Simulation summary

| Compound | Symmetry | Case | Method | Result | observed |
|---|---|---|---|---|---|
| wurtzite beryllium oxide | P63mc | - | r2SCAN meta-GGA | density ρ 3.03 g/cm3; formation energy ΔEcp relative to the most competing phases -2964 meV atom⁻¹; E_coh 6.30 eV/atom | density = 3.02 g/cm³ (bromellite), cohesive energy = 6.09 eV per atom |
| K3GeTe3 | C2/c | - | r2SCAN+rVV10 | density ρ 3.70 g/cm3; formation energy ΔEcp relative to the most competing phases -48 meV atom⁻¹; E_coh 3.00 eV/atom | - |
| hexagonal DyAgSn | P63mc | - | DFT (PBEsol) | density ρ 9.45 g/cm3; DOS at EF 0.15 per eV per atom | - |
| hexagonal InZr4N3 | P63/mmc | - | r2SCAN meta-GGA | density ρ 7.36 g/cm3; formation energy ΔEcp relative to the most competing phases -3 meV atom⁻¹; E_coh 6.53 eV/atom; DOS at EF 0.25 per eV per atom | - |
| YAl | Pm-3m | - | r2SCAN meta-GGA | density ρ 4.12 g/cm3; formation energy ΔEcp relative to the most competing phases 41 meV atom⁻¹; E_coh 4.29 eV/atom; DOS at EF 0.32 per eV per atom | YAl (Cmcm): density = 3.921 g/cm³ (X-ray density) |
| rhombohedral CdGaSbS | R3m | - | r2SCAN+rVV10 | density ρ 5.21 g/cm3; formation energy ΔEcp relative to the most competing phases 14 meV atom⁻¹; E_coh 3.04 eV/atom | - |
| orthorhombic W3CrB3 | Cmcm | - | r2SCAN meta-GGA | density ρ 14.40 g/cm3; formation energy ΔEcp relative to the most competing phases 26 meV atom⁻¹; E_coh 6.91 eV/atom; DOS at EF 0.37 per eV per atom | - |
| hexagonal Y3NiGaS7 | P63 | - | r2SCAN meta-GGA | density ρ 4.20 g/cm3; formation energy ΔEcp relative to the most competing phases 5 meV atom⁻¹; E_coh 5.14 eV/atom | - |
| monoclinic Cu5V2O10 | P21/c | - | r2SCAN+U+rVV10 | density ρ 5.02 g/cm3; formation energy ΔEcp relative to the most competing phases 12 meV atom⁻¹ | density = 5 g/cm³ (stoiberite) |
| orthorhombic AgCuIn2Sn2S8 | Imm2 | - | r2SCAN meta-GGA | density ρ 4.88 g/cm3; formation energy ΔEcp relative to the most competing phases 9 meV atom⁻¹; E_coh 3.55 eV/atom | - |
| orthorhombic LaPdSn2 | Cmcm | - | r2SCAN meta-GGA | density ρ 7.90 g/cm3; formation energy ΔEcp relative to the most competing phases -4 meV atom⁻¹; E_coh 4.49 eV/atom; DOS at EF 0.42 per eV per atom | - |
| orthorhombic La3NiSn2 | Pnma | - | r2SCAN meta-GGA | density ρ 6.59 g/cm3; formation energy ΔEcp relative to the most competing phases 24 meV atom⁻¹; E_coh 4.59 eV/atom; DOS at EF 0.37 per eV per atom | - |
| CsCl-type TbTl | - | - | r2SCAN+rVV10 | density ρ 11.32 g/cm3; DOS at EF 0.664 per eV per atom | - |
| perovskite YGaO3 | - | NM calculation | r2SCAN+U | density ρ 6.25 g/cm3 | - |
| orthorhombic ScTaC | Pmmn | - | r2SCAN meta-GGA | density ρ 8.53 g/cm3; formation energy ΔEcp relative to the most competing phases 6 meV atom⁻¹; E_coh 7.17 eV/atom; DOS at EF 0.30 per eV per atom | - |
| orthorhombic ThWB4 | Cmmm | - | r2SCAN meta-GGA | density ρ 11.18 g/cm3; formation energy ΔEcp relative to the most competing phases -13 meV atom⁻¹; E_coh 7.00 eV/atom; DOS at EF 0.33 per eV per atom | density = 11.25 g/cm³ (X-ray density, X-ray diffraction) |
| rhombohedral LiFeAlH6 | R3 | - | r2SCAN meta-GGA | density ρ 2.45 g/cm3; formation energy ΔEcp relative to the most competing phases 187 meV atom⁻¹; E_coh 2.69 eV/atom | - |
| V3W2 | C2/m | no spin | r2SCAN meta-GGA | density ρ 12.10 g/cm3; E_coh 6.05 eV/atom; DOS at EF 1.052 per eV per atom | - |
| orthorhombic EuIrIn2 | Cmcm | - | r2SCAN meta-GGA | density ρ 10.36 g/cm3; formation energy ΔEcp relative to the most competing phases -29 meV atom⁻¹; E_coh 4.12 eV/atom; DOS at EF 0.74 per eV per atom | - |
| hexagonal YCuSi | P63/mmc | - | r2SCAN meta-GGA | density ρ 5.37 g/cm3; formation energy ΔEcp relative to the most competing phases -66 meV atom⁻¹; E_coh 4.96 eV/atom; DOS at EF 0.41 per eV per atom | - |
| triclinic Rb2Sb2Te5 | P-1 | - | r2SCAN+rVV10 | density ρ 4.87 g/cm3; formation energy ΔEcp relative to the most competing phases 71 meV atom⁻¹; E_coh 2.67 eV/atom | - |
| orthorhombic BaGa2Te2Se2 | Cccm | - | r2SCAN+rVV10 | density ρ 5.09 g/cm3; formation energy ΔEcp relative to the most competing phases 19 meV atom⁻¹; E_coh 3.76 eV/atom | - |
| monoclinic MnFeSi2 | P21 | - | r2SCAN meta-GGA | density ρ 6.11 g/cm3; formation energy ΔEcp relative to the most competing phases 37 meV atom⁻¹; E_coh 4.60 eV/atom; DOS at EF 0.50 per eV per atom | - |
| rhombohedral Sc2Mn2Fe15 | R-3m | - | r2SCAN meta-GGA | density ρ 6.74 g/cm3; formation energy ΔEcp relative to the most competing phases 86 meV atom⁻¹; E_coh 4.41 eV/atom; DOS at EF 0.69 per eV per atom | - |